DFT results

Crystal	Symmetry	Case	Method	Remark	Electron effective mass [m₀]	lab value
CuBiBr4	R-3m, #166	-	MS2	doubtful	0.99	-
κ-aluminum(III) oxide	-	-	DFT (r2SCAN)	-	0.39	-
BaSrHfTiO6	Pmm2, #25	-	DFT (PBE)	-	0.70	-
β-SnS	Cmcm	-	mBJ	-	0.23	SnS (orthorhombic, Pnma): electron mass = 0.45 m_e (density-of-states)
Hf3SSe5	R3, #146	+1% biaxial strain in the (0001) plane	DFT-LDA	-	0.50	-
cubic aluminium trifluoride	-	-	DFT (r2SCAN)	-	0.57	-
GeSn2N4	Pm, #6	at 2 GPa	DFT (r2SCAN)	-	0.17	-
PbTiO3	Pm-3m	on the lattice of PbZrO3	DFT (PBE)	doubtful	0.78	-